Calculations on Ba2Ti3Nb4O18 (space group P21/c) with HSE06 yield a calculated energy band gap of 4.35 eV.

Experiment gives Ca2SnS4 (orthorhombic) a band gap of 2.32 eV. With r²SCAN+rVV10, we obtain for olivine-type Ca2SnS4 a calculated energy band gap of 2.77 eV.

With HSE06, we obtain for Bi31CrO32Se16 (space group Cmm2) a calculated energy band gap of 1.16 eV.

With HSE06, we obtain for BaMo3Se3 (space group P63/m) a calculated energy band gap of 0.00 eV.

With HSE06, we obtain for In4Se3S2 (space group P3m1) a calculated energy band gap of 1.18 eV.

With HSE06+D3, we obtain for chalcopyrite BeGeP2 a calculated energy band gap of 1.51 eV.

Calculations on In3VO7 (space group Cmcm) with HSE06 yield a calculated energy band gap of 2.66 eV.

With LDA, we obtain for TiPtZn2 (space group Fm-3m) a calculated energy band gap of 0.00 eV.

Calculations on BaYb2CoO5 (space group Pnma) with r²SCAN+U yield a calculated energy band gap of 0.15 eV.

With r2SCAN, we obtain for WMo2 (space group Fmmm) a calculated energy band gap of 0.00 eV.

With r²SCANh, we obtain for Sr8PbCu7F32 (space group Immm) a calculated energy band gap of 3.44 eV.

With r²SCAN+rVV10, we obtain for YScBiO (space group P4/nmm) a calculated energy band gap of 0.00 eV.